1. a Ga vacancy near the interface of Al2O3 on In0.5Ga0.5As(110), 5.0 Å into the In0.5Ga0.5As from interface 1, the upper (110) face of In0.5Ga0.5As against Al2O3, at a site bonded to 4 As: HSE06 hybrid DFT (remark: one site in one model; one charge is only metastable; the defect moves or rebonds away from this site; not converged with the cell's size; this method missed its lab check) transition level above valence band of In0.5Ga0.5As (+1/0) 0.70 eV, transition level below conduction band of In0.5Ga0.5As (+1/0) -0.18 eV, transition level above valence band of amorphous Al2O3 (+1/0) 4.76 eV, transition level below conduction band of amorphous Al2O3 (+1/0) 0.68 eV, transition level above valence band of In0.5Ga0.5As (0/-1) 0.65 eV, transition level below conduction band of In0.5Ga0.5As (0/-1) -0.13 eV